Computed values

monoclinic CaSrBa2Li4P4 in C2/m; PBEsol; average distance from Ca to its 12 nearest neighbors: 3.048 Å; average distance from Sr to its 12 nearest neighbors: 3.083 Å
SrCa3Au6Ag2 in F222; r2SCAN; average distance from Ca to its 12 nearest neighbors: 3.272 Å